r2SCAN meta-GGA gives TiNbB₂ (titanium niobium boride) (Amm2, #38) a B0 of 244 GPa. r2SCAN+rVV10 gives KAl₃SnP₄ (potassium aluminum tin phosphide) (P3m1, #156) a B0 of 57 GPa. r2SCAN+rVV10 predicts that nevskite (bismuth monoselenide) (P3̄m1, #164) has a B0 of 36 GPa. r2SCAN+rVV10 predicts that InSb₂Se₂S₂Cl (C2/m, #12) has a B0 of 35 GPa.